First-principles data

At the r2SCAN meta-GGA level, tetragonal SrHfN$_{2}$ in I$\bar{4}$2d, No. 122 shows an enthalpy of formation of -1.54 eV per atom.
At the r2SCAN meta-GGA level, PtGeO4 in P2/m shows an enthalpy of formation of -1.18 eV per atom.
According to r2SCAN+U, A-site-ordered perovskite NaCu$_{3}$Ru$_{4}$O$_{12}$ has an enthalpy of formation of -1.20 eV per atom.
At the r2SCAN meta-GGA level, monoclinic CrCoP$_{2}$ in P2$_{1}$/m, No. 11 shows an enthalpy of formation of -0.49 eV per atom.
According to r2SCAN meta-GGA, rhombohedral Cr$_{3}$Fe$_{2}$Si$_{2}$ in R3m, No. 160 has an enthalpy of formation of -0.06 eV per atom.
At the r2SCAN+rVV10 level, hexagonal BiNi$_{2}$Te$_{2}$ in P6$_{3}$/mmc, No. 194 shows an enthalpy of formation of -0.18 eV per atom.
According to r2SCAN+rVV10, La2Ir2Te in P63/mmc has an enthalpy of formation of -1.20 eV per atom.
At the r2SCAN+U level, Ca2ScMoO6 in C2/m shows an enthalpy of formation of -3.10 eV per atom.
At the r2SCAN+rVV10 level, monoclinic Sr$_{4}$HgI$_{8}$ in Cm, No. 8 shows an enthalpy of formation of -1.73 eV per atom.
According to r2SCAN meta-GGA, Sc2RhAs2 in P63/mmc has an enthalpy of formation of -1.26 eV per atom.
At the r2SCAN+rVV10 level, orthorhombic ZrNAt in Pmmn, No. 59 shows an enthalpy of formation of -1.53 eV per atom.
According to r2SCAN+U, triclinic NaLi$_{2}$CoF$_{6}$ in P1, No. 1 has an enthalpy of formation of -2.75 eV per atom.
According to r2SCAN meta-GGA, orthorhombic Zr$_{3}$FeGe$_{2}$ in Pnma, No. 62 has an enthalpy of formation of -0.64 eV per atom.
According to r2SCAN+rVV10, trigonal V$_{5}$Te$_{8}$ in P$\bar{3}$m1, No. 164 has an enthalpy of formation of -0.52 eV per atom.
At the r2SCAN+rVV10 level, orthorhombic BaHfTe$_{3}$ in Pnma, No. 62 shows an enthalpy of formation of -1.44 eV per atom.
According to r2SCAN+rVV10, tetragonal La$_{8}$Bi$_{5}$As in I$\bar{4}$, No. 82 has an enthalpy of formation of -1.19 eV per atom.